Q: What does hybrid DFT (HSE06) give for a (111̄) slab of Cu₂HgSiTe₃Se (Cm) (terminated by half a plane of Hg, with Se beneath, from the bulk band edges)?
A: The conduction band minimum below the vacuum level is 4.28 eV.

Task: estimate the hybrid DFT (HSE06) result for the (011) surface of SbAsO4 (P21/m) (ending in half a plane of O over AsO, half a plane of O and Sb, from the bulk band edges).
Answer: conduction band minimum below the vacuum level 4.62 eV